Calculated properties

Compound  Symmetry  System  Theory  Remark  Result
sulvanite copper niobium sulfide  P-43m  thulium on the copper site  r²SCAN with HSE06 band edges  -  unpaired electron count excluding 4f shells at charge +2 0.00; unpaired electron count excluding 4f shells at charge +1 1; unpaired electron count excluding 4f shells at charge 0 0.00; unpaired electron count excluding 4f shells at charge -1 1
quartz (SiO$_{2}$)  No. 154  carbon–zirconium defect pair ($\mathrm{C_{Si}}$–$\mathrm{Zr_{Si}}$)  HSE06 hybrid DFT  C_Si–Zr_Si(-2) has rearranged away from the named sites; the host may rearrange around C_Si–Zr_Si(-2); some electrons of C_Si(-2) may be the host's own; the host may rearrange around C_Si(-2)  binding energy of the complex (E$_{F}$ at the CBM, > 0 is attractive) 2.42 eV
AlN  -  Sn migration by the interstitial mechanism, wurtzite, charge +4  RPA+ on r²SCAN's orbitals  r2SCAN's barrier changed by -0.40 eV from the smaller supercell to the larger, so it may not be converged in the cell's size; In r2SCAN a form with the displaced host atom further from the guest, or the host further rearranged, lies up to 0.5 eV below the lowest compact form; this method missed its lab check  activation energy for migration in the (0 0 1) plane 2.74 eV
half-Heusler YPdBi  -  antimony replacing bismuth ($\mathrm{Sb_{Bi}}$), in the growth environment that most promotes this defect  r²SCAN with HSE06 band edges  -  E$_{form}$ at the VBM (q = 0) -0.05 eV
Ir3Ge7  Im-3m  neutral Ge vacancy, site 12d at 0.25 0 0.5, Ge-rich  r2SCAN meta-GGA  -  defect formation energy 0.14 eV
PdF$_{4}$  No. 43  vacant fluorine site ($\mathrm{Va_{F}}$), 16b site (0.11, 0.09, 0.78), in equilibrium with the compound's decomposition products  r²SCAN with HSE06 band edges  further charges may be stable  E$_{form}$ at the VBM (q = 0) 0.65 eV; E$_{form}$ at the VBM (q = -1) 3.36 eV
C$_{9}$H$_{7}$BrCuN$_{3}$O$_{2}$(111) surface  No. 2  terminated by CNH$_{2}$Br over CuC$_{4}$N$_{2}$H, from the bulk band edges  r²SCAN+rVV10  -  IP 4.61 eV
BaGdAuSe3  Cmcm  (130) surface, ending in Au over BaSe  r²SCAN+rVV10  -  E$_{surf}$ 0.57 J m⁻²
Sr$_{6}$Pd$_{2}$Au(0001) surface  No. 162  terminated by Au over 3 Sr  r2SCAN meta-GGA  -  WF 3.22 eV
Bi2WO6  C2/m  (010) surface, ending in Bi2WO6 over Bi2WO6, from the bulk band edges  r2SCAN meta-GGA  -  IP 6.62 eV
ScGa$_{7}$N$_{8}$  No. 8  vacant gallium site ($\mathrm{Va_{Ga}}$), 4b site (0.34, 0.25, 0.17), under growth conditions most favorable to the defect  r²SCAN with HSE06 band edges  further charges may be stable  ΔH$_{f}$ (E$_{F}$ = E$_{VBM}$ + E$_{g}$/2) 7.04 eV
FeS6F2  P-1  (001) surface, ending in F over Fe, from the bulk band edges  r²SCAN+rVV10  -  electron affinity 4.17 eV
CoCl$_{2}$·H$_{2}$O(110) surface  No. 33  terminated by H over H and O, from the bulk band edges  HSE06 hybrid DFT  -  IP 7.13 eV
In$_{2}$TeO$_{6}$  No. 150  vacant oxygen site ($\mathrm{Va_{O}}$), 6g site at (0.13, 0.59, 0.27)  r²SCAN with HSE06 band edges  further charges may be stable  E(2+/+) - E$_{VBM}$ 2.00 eV; E$_{CBM}$ - E(2+/+) 1.09 eV; E(+/0) - E$_{VBM}$ 2.19 eV; E$_{CBM}$ - E(+/0) 0.89 eV
In$_{4}$AsP$_{3}$  No. 38  vacant phosphorus site ($\mathrm{Va_{P}}$), Wyckoff 4d, x = 0, y = 0.25, z = 0.62  r²SCAN+rVV10 with HSE06 band edges  further charges may be stable  E(+/-) - E$_{VBM}$ 0.78 eV; E$_{CBM}$ - E(+/-) 0.32 eV
HgCd$_{3}$Cl$_{8}$  No. 166  vacant mercury site ($\mathrm{Va_{Hg}}$), at the chemical potentials of the host's decomposition phases  r²SCAN+rVV10 with HSE06 band edges  further charges may be stable  E$_{form}$ at the VBM (q = +2) 2.90 eV; E$_{form}$ at the VBM (q = +1) 2.80 eV; E$_{form}$ at the VBM (q = 0) 3.34 eV; E$_{form}$ at the VBM (q = -1) 4.73 eV; E$_{form}$ at the VBM (q = -2) 5.97 eV